{"formula": "tetragonal EuCu6P2", "sg": "P4/mmm, #123", "xc": "r²SCAN", "interband contribution to ε2 at 3 eV": 8.4, "interband contribution to ε2 at 5 eV": 6.6}
{"formula": "HoRu3B2", "sg": "P6/mmm", "xc": "r²SCAN", "interband contribution to ε2 at 3 eV": 15, "interband contribution to ε2 at 5 eV": 8.1}
{"formula": "orthorhombic La3Mg2Zn", "sg": "Cmmm, #65", "xc": "r²SCAN", "interband contribution to ε2 at 3 eV": 8.9, "interband contribution to ε2 at 5 eV": 5.1}
{"formula": "trigonal ScAu2Zn2Ga", "sg": "P-3m1, #164", "xc": "r²SCAN", "interband contribution to ε2 at 3 eV": 11, "interband contribution to ε2 at 5 eV": 6.7}
{"formula": "AcPtH2", "sg": "R-3m", "xc": "r²SCAN", "interband contribution to ε2 at 3 eV": 1.1, "interband contribution to ε2 at 5 eV": 4.1}
{"formula": "tetragonal Sr2PtGa3Al4", "sg": "P-4m2, #115", "xc": "r²SCAN", "interband contribution to ε2 at 0.5 eV": 66, "interband contribution to ε2 at 0.75 eV": 38, "interband contribution to ε2 at 1 eV": 23, "interband contribution to ε2 at 1.25 eV": 15, "interband contribution to ε2 at 1.5 eV": 13, "interband contribution to ε2 at 2 eV": 25}
{"formula": "Sc6PdPt5", "sg": "Cmmm", "xc": "r²SCAN", "interband contribution to ε2 at 3 eV": 2.9, "interband contribution to ε2 at 5 eV": 20}
{"formula": "monoclinic Sc6AlAs2Se3", "sg": "C2/m, #12", "xc": "r²SCAN", "interband contribution to ε2 at 0.5 eV": 26, "interband contribution to ε2 at 0.75 eV": 17, "interband contribution to ε2 at 1 eV": 18, "interband contribution to ε2 at 1.25 eV": 15, "interband contribution to ε2 at 1.5 eV": 13, "interband contribution to ε2 at 2 eV": 9.9}
{"formula": "tetragonal TiTaMnFe", "sg": "P4mm, #99", "xc": "r²SCAN", "interband contribution to ε2 at 3 eV": 31, "interband contribution to ε2 at 5 eV": 17}
{"formula": "tetragonal Ni2RuAl3", "sg": "P4/mmm, #123", "xc": "r²SCAN", "interband contribution to ε2 at 3 eV": 7.3, "interband contribution to ε2 at 5 eV": 8.1}
{"formula": "tetragonal ZrNiBN", "sg": "P4/nmm, #129", "xc": "r²SCAN", "interband contribution to ε2 at 0.5 eV": 29, "interband contribution to ε2 at 0.75 eV": 23, "interband contribution to ε2 at 1 eV": 17, "interband contribution to ε2 at 1.25 eV": 17, "interband contribution to ε2 at 1.5 eV": 18, "interband contribution to ε2 at 2 eV": 15}
{"formula": "cubic TiTaCrIr", "sg": "F-43m, #216", "xc": "r²SCAN", "interband contribution to ε2 at 3 eV": 23, "interband contribution to ε2 at 5 eV": 14}
{"formula": "tetragonal CeOsSi3", "sg": "I4mm, #107", "xc": "r²SCAN", "interband contribution to ε2 at 0.5 eV": 35, "interband contribution to ε2 at 0.75 eV": 34, "interband contribution to ε2 at 1 eV": 33, "interband contribution to ε2 at 1.25 eV": 27, "interband contribution to ε2 at 1.5 eV": 29, "interband contribution to ε2 at 2 eV": 19}
{"formula": "Ca3In2Sn", "sg": "Cmmm", "xc": "r²SCAN", "interband contribution to ε2 at 3 eV": 9.1, "interband contribution to ε2 at 5 eV": 5.3}
{"formula": "monoclinic Y6SiTe3S2", "sg": "C2/m, #12", "xc": "r2SCAN+rVV10", "interband contribution to ε2 at 3 eV": 6.4, "interband contribution to ε2 at 5 eV": 8.2}
{"formula": "orthorhombic La2AuGa3", "sg": "Fmmm, #69", "xc": "r²SCAN", "interband contribution to ε2 at 3 eV": 8.9, "interband contribution to ε2 at 5 eV": 10}
{"formula": "ThZr2Sn", "sg": "Cmcm", "xc": "r²SCAN", "interband contribution to ε2 at 3 eV": 15, "interband contribution to ε2 at 5 eV": 7.8}
{"formula": "cubic Zr3NiAl2N", "sg": "Fd-3m, #227", "xc": "r²SCAN", "interband contribution to ε2 at 3 eV": 13, "interband contribution to ε2 at 5 eV": 7.2}
{"formula": "monoclinic Zr2PtSi2", "sg": "C2/m, #12", "xc": "r²SCAN", "interband contribution to ε2 at 3 eV": 14, "interband contribution to ε2 at 5 eV": 10}
{"formula": "orthorhombic Sc2Zr5In", "sg": "Amm2, #38", "xc": "r²SCAN", "interband contribution to ε2 at 3 eV": 16, "interband contribution to ε2 at 5 eV": 7.6}
{"formula": "monoclinic La3Te2S2", "sg": "C2/m, #12", "xc": "r2SCAN+rVV10", "interband contribution to ε2 at 3 eV": 3.9, "interband contribution to ε2 at 5 eV": 7.4}
{"formula": "rhombohedral Mg2InAl", "sg": "R-3m, #166", "xc": "r²SCAN", "interband contribution to ε2 at 0.5 eV": 91, "interband contribution to ε2 at 0.75 eV": 52, "interband contribution to ε2 at 1 eV": 28, "interband contribution to ε2 at 1.25 eV": 22, "interband contribution to ε2 at 1.5 eV": 15, "interband contribution to ε2 at 2 eV": 32}
{"formula": "orthorhombic La3Rh3Sn", "sg": "Cmcm, #63", "xc": "r²SCAN", "interband contribution to ε2 at 0.5 eV": 68, "interband contribution to ε2 at 0.75 eV": 36, "interband contribution to ε2 at 1 eV": 26, "interband contribution to ε2 at 1.25 eV": 24, "interband contribution to ε2 at 1.5 eV": 21, "interband contribution to ε2 at 2 eV": 18}
{"formula": "tetragonal MgIn8", "sg": "I4/mmm, #139", "xc": "r²SCAN", "interband contribution to ε2 at 3 eV": 3.8, "interband contribution to ε2 at 5 eV": 0.82}
{"formula": "tetragonal Ti3CrMn4", "sg": "P4/mmm, #123", "xc": "r²SCAN", "interband contribution to ε2 at 3 eV": 18, "interband contribution to ε2 at 5 eV": 11}
{"formula": "cubic ScMgAl4", "sg": "F-43m, #216", "xc": "r²SCAN", "interband contribution to ε2 at 0.5 eV": 105, "interband contribution to ε2 at 0.75 eV": 71, "interband contribution to ε2 at 1 eV": 53, "interband contribution to ε2 at 1.25 eV": 34, "interband contribution to ε2 at 1.5 eV": 25, "interband contribution to ε2 at 2 eV": 25}
{"formula": "La2Ir5P2", "sg": "P4/mmm", "xc": "r²SCAN", "interband contribution to ε2 at 3 eV": 14, "interband contribution to ε2 at 5 eV": 10}
{"formula": "orthorhombic BaAg", "sg": "Cmcm, #63", "xc": "r²SCAN", "interband contribution to ε2 at 0.5 eV": 26, "interband contribution to ε2 at 0.75 eV": 26, "interband contribution to ε2 at 1 eV": 26, "interband contribution to ε2 at 1.25 eV": 22, "interband contribution to ε2 at 1.5 eV": 13, "interband contribution to ε2 at 2 eV": 8.0}
{"formula": "hexagonal EuCoOSe", "sg": "P6_3mc, #186", "xc": "r²SCAN", "interband contribution to ε2 at 3 eV": 1.8, "interband contribution to ε2 at 5 eV": 6.5}
{"formula": "tetragonal YPtAl5", "sg": "P4/mmm, #123", "xc": "r²SCAN", "interband contribution to ε2 at 0.5 eV": 15, "interband contribution to ε2 at 0.75 eV": 15, "interband contribution to ε2 at 1 eV": 20, "interband contribution to ε2 at 1.25 eV": 24, "interband contribution to ε2 at 1.5 eV": 22, "interband contribution to ε2 at 2 eV": 20}
{"formula": "orthorhombic Gd3NiSi2", "sg": "Pnma, #62", "xc": "r²SCAN", "interband contribution to ε2 at 0.5 eV": 32, "interband contribution to ε2 at 0.75 eV": 28, "interband contribution to ε2 at 1 eV": 23, "interband contribution to ε2 at 1.25 eV": 22, "interband contribution to ε2 at 1.5 eV": 19, "interband contribution to ε2 at 2 eV": 16}
{"formula": "orthorhombic Y2ScRhAl3Ge2", "sg": "Amm2, #38", "xc": "r²SCAN", "interband contribution to ε2 at 3 eV": 16, "interband contribution to ε2 at 5 eV": 8.9}